Formula & Symmetry & Case & Functional & Remark & Substitutional energy [eV] \\
\hline
half-Heusler MgCuSn & - & cadmium incorporated on the magnesium sublattice (Cd$_{\mathrm{Mg}}$), 1 in 8 & DFT-LDA & doubtful: it includes the strain energy of another functional's geometry & 0.6 \\
Al1 In1 Sb2 & P$\bar{4}$m2 & gallium incorporated on the aluminum sublattice (Ga$_{\mathrm{Al}}$), under -2.25% of biaxial strain in the (001) plane, 1 in 8 & MACE-MPA-0+D3(BJ) (machine-learned potential) & - & -0.1 \\
Cr3Ga & Pm-3n & V substituting for Cr, 1 in 24 & MACE-MPA-0 (machine-learned potential) & - & -0.4 \\
As1 B3 Bi1 Sb1 & P3m1 & selenium incorporated on the arsenic sublattice (Se$_{\mathrm{As}}$), 1 in 4 & PBEsol+D3(BJ) & doubtful: it includes the strain energy of another functional's geometry & 1.2 \\
In2 O5 P1 & P$\bar{1}$ & nitrogen incorporated on the oxygen sublattice (N$_{\mathrm{O}}$) (site 1 of 5), 1 in 20 & MACE-MPA-0 (machine-learned potential) & - & 3.8 \\
tungsten mononitride & P6$_{3}$mc & oxygen incorporated on the nitrogen sublattice (O$_{\mathrm{N}}$), 1 in 18 & GGA-PBEsol & - & -1.7 \\
cinnabar-type mercury(II) oxide & - & nitrogen incorporated on the oxygen sublattice (N$_{\mathrm{O}}$), under -0.75% of biaxial strain in the (0001) plane, 1 in 12 & PBE+D3(BJ) & - & 3.6 \\
Nb1 Se8 W3 & Pmm2 & bismuth incorporated on the tungsten sublattice (Bi$_{\mathrm{W}}$) (site 3 of 3), 1 in 6 & DFT-LDA & doubtful: it includes the strain energy of another functional's geometry & 4.4 \\